Calculated properties

Al4 Au3 La2 Si2 (Cmmm); r²SCAN; mean atoms-in-molecules (AIM) charge on La 1.54 e; mean atoms-in-molecules (AIM) charge on Au -2.97 e; mean atoms-in-molecules (AIM) charge on Al 1.75 e; mean atoms-in-molecules (AIM) charge on Si -0.58 e
Mg1 Pd1 Zr1 (P-62m); r²SCAN; mean atoms-in-molecules (AIM) charge on Mg 1.48 e; mean atoms-in-molecules (AIM) charge on Zr 1.34 e; mean atoms-in-molecules (AIM) charge on Pd -2.82 e
Bi2 Ca1 Np1 O8 (Cmmm); r²SCAN; mean atoms-in-molecules (AIM) charge on Ca 1.63 e; mean atoms-in-molecules (AIM) charge on Bi 2.27 e; mean atoms-in-molecules (AIM) charge on Np 2.82 e; mean atoms-in-molecules (AIM) charge on O -1.12 e
Mn1 Rb2 Sn1 Te4 (Fddd); r²SCAN+rVV10; mean atoms-in-molecules (AIM) charge on Rb 0.82 e; mean atoms-in-molecules (AIM) charge on Mn 0.93 e; mean atoms-in-molecules (AIM) charge on Sn 0.71 e; mean atoms-in-molecules (AIM) charge on Te -0.82 e
C16H14F2O3S (P1); r²SCAN+rVV10; mean atoms-in-molecules (AIM) charge on C 0.16 e; mean atoms-in-molecules (AIM) charge on H 0.06 e; mean atoms-in-molecules (AIM) charge on O -1.18 e; mean atoms-in-molecules (AIM) charge on S 1.46 e; mean atoms-in-molecules (AIM) charge on F -0.69 e
La6 Zn5 (Immm); r²SCAN; mean atoms-in-molecules (AIM) charge on La 1.03 e; mean atoms-in-molecules (AIM) charge on Zn -1.23 e
Pd2 Zn1 Zr1 (Pmmn); r²SCAN; mean atoms-in-molecules (AIM) charge on Zr 1.70 e; mean atoms-in-molecules (AIM) charge on Pd -0.88 e; mean atoms-in-molecules (AIM) charge on Zn 0.05 e
Ca2MnScO6 (P21/c); r²SCAN+U; mean atoms-in-molecules (AIM) charge on Ca 1.60 e; mean atoms-in-molecules (AIM) charge on Mn 2.05 e; mean atoms-in-molecules (AIM) charge on Sc 2.06 e; mean atoms-in-molecules (AIM) charge on O -1.22 e